Calculated properties

crystal & space group & theory & root-mean-square displacement of Li along one axis at 298 K [Å] & root-mean-square displacement of Hf along one axis at 298 K [Å] & root-mean-square displacement of F along one axis at 298 K [Å] \\
\hline
Li2HfF6 & P-31m & r2SCAN meta-GGA & 0.119 & 0.075 & 0.103 \\